MnPt3Ni12 [P4/mmm] by HISS → DOS within ~0.4 eV of EF 0.265 states/eV per atom, spin polarization around the Fermi energy -17.28 %, maximum atom-resolved spin moment 4.298 Bohr magnetons
TiCo6Ge6 [P6/mmm, No. 191] by optB86b-vdW → DOS within ~0.4 eV of EF 0.771 states/eV per atom
ZrW2MoSe3S5 [Pm, No. 6], uniaxial [100] strain of +0.5% by r²SCAN+D3(BJ) → DOS within ~0.4 eV of EF 0.250 states/eV per atom, strain-induced change in total energy 0.244 meV/atom, axial stress under uniaxial loading (tensile positive) 0.898 GPa
AgIn5 [I4/mcm, No. 140] by r²SCAN+D3(BJ) (remark: doubtful) → DOS within ~0.4 eV of EF 0.343 states/eV per atom
Sc8AlInBi2N4 [Imm2, No. 44], (001)-plane biaxial strain: +3% by SOGGA → DOS within ~0.4 eV of EF 0.510 states/eV per atom
Ir3WO8 [Immm, No. 71] by HSE06 → DOS within ~0.4 eV of EF 0.102 states/eV per atom, spin polarization around the Fermi energy -21.97 %, maximum atom-resolved spin moment 0.330 Bohr magnetons
Hf2NbTe6 [P-31m, No. 162], P-31m ordering, 67% unlike pairs by rev-vdW-DF2 → DOS within ~0.4 eV of EF 0.540 states/eV per atom
Ir3PtPd3Al [C2/c, No. 15], fixed Ni3PtPd3Al cell by r²SCAN → DOS within ~0.4 eV of EF 0.837 states/eV per atom
CuRh2Se4 [Fd-3m] by LDA → DOS within ~0.4 eV of EF 0.427 states/eV per atom
InSnBi [Pnma, No. 62], (010)-plane biaxial strain: +1% by r²SCAN → DOS within ~0.4 eV of EF 0.523 states/eV per atom
TaNbVWTe8 [Cm, No. 8], (100)-plane biaxial strain: +4.5% by LDA → DOS within ~0.4 eV of EF 0.652 states/eV per atom, spin polarization around the Fermi energy -8.28 %, maximum atom-resolved spin moment 1.289 Bohr magnetons
InYTe2 [P4/mmm, No. 123] by LDA → DOS within ~0.4 eV of EF 0.388 states/eV per atom
Cd4La3LuPd8 [R-3m, No. 166] by MS-B86bl → DOS within ~0.4 eV of EF 0.471 states/eV per atom
In2Au4BiSb [Amm2, No. 38] by r²SCAN → DOS within ~0.4 eV of EF 0.372 states/eV per atom
NbCoNiAl [P4_2/mmc, No. 131] by r²SCAN → DOS within ~0.4 eV of EF 0.497 states/eV per atom, spin polarization around the Fermi energy -23.94 %
PdNi6Co3Sn2 [P-3m1], on the lattice of PdNi6Au3Sn2 by PBEsol → DOS within ~0.4 eV of EF 1.480 states/eV per atom, spin polarization around the Fermi energy -61.56 %, maximum atom-resolved spin moment 1.907 Bohr magnetons
Zr4C2NO [Cmmm, No. 65] by r²SCAN → DOS within ~0.4 eV of EF 0.271 states/eV per atom
Ti5Mo3C2N2 [C2, No. 5], under +2.25% shear between [100] and [010] by r²SCAN → DOS within ~0.4 eV of EF 0.580 states/eV per atom, strain-induced change in total energy 1.310 meV/atom, shear stress σs 1.890 GPa
ZrNi3Si2 [C2/m, No. 12] by HSE06 → DOS within ~0.4 eV of EF 0.384 states/eV per atom
CrPdNi6 [P4/mmm, No. 123] by optPBE-vdW → DOS within ~0.4 eV of EF 1.522 states/eV per atom, maximum atom-resolved spin moment 1.067 Bohr magnetons
Nb5Si3 [I4/mcm], +3% uniaxial strain along [100] by HSE06 → DOS within ~0.4 eV of EF 0.335 states/eV per atom, strain-induced change in total energy 15.40 meV/atom, axial stress under uniaxial loading (tensile positive) 10.13 GPa
CaTi2O4 [Cmcm, No. 63], under +3% shear between [100] and [001] by WC → DOS within ~0.4 eV of EF 0.436 states/eV per atom
C4N5Te3 [P-1], at 4.5 GPa by r²SCAN+D3(BJ) → DOS within ~0.4 eV of EF 0.191 states/eV per atom
La6Sn3O2 [I4/mmm, No. 139] by r²SCAN → DOS within ~0.4 eV of EF 0.499 states/eV per atom